First-principles data

Q: What does DFT-PBE give for the (110) surface of zinc-blende SiGe in F-43m (21.8 Å film, hydrogen-capped)?
A: The distance between the film's outermost nuclei other than H is 19.77 Å and the shortest distance between two atoms other than H is 2.410 Å.

Task: estimate the DFT-PBE result for the (111) surface of diamond-cubic Ge in Fd-3m (10.0 Å film, hydrogen-capped).
Answer: distance between the film's outermost nuclei other than H 7.354 Å and shortest distance between two atoms other than H 2.479 Å

Q: What does DFT-r2SCAN give for the Si-III (110) surface (4.7-Å-thick slab passivated with hydrogen)?
A: The distance between the film's outermost nuclei other than H is 4.559 Å and the shortest distance between two atoms other than H is 2.306 Å.

Task: estimate the DFT-PBE result for the SnSi (100) surface in Pmma (8.4-Å-thick slab passivated with hydrogen).
Answer: distance between the film's outermost nuclei other than H 6.498 Å and shortest distance between two atoms other than H 2.364 Å

Q: What does DFT (LDA) give for the 4H-SiC (10-10) surface (10.7-Å-thick slab passivated with hydrogen)?
A: The distance between the film's outermost nuclei other than H is 9.703 Å and the shortest distance between two atoms other than H is 1.865 Å.

Q: What does DFT-PBE give for the GeSi3 (001) surface in Cmcm (3.9-Å-thick slab passivated with hydrogen)?
A: The distance between the film's outermost nuclei other than H is 1.976 Å and the shortest distance between two atoms other than H is 2.353 Å.

Task: estimate the DFT-PBE result for the (11-20) surface of SnGe in R-3m (6.6 Å film, hydrogen-capped).
Answer: distance between the film's outermost nuclei other than H 4.597 Å and shortest distance between two atoms other than H 2.505 Å

Q: What does DFT-r2SCAN give for the C (111) surface in Fd-3m (4.1-Å-thick slab passivated with hydrogen)?
A: The distance between the film's outermost nuclei other than H is 2.530 Å and the shortest distance between two atoms other than H is 1.534 Å.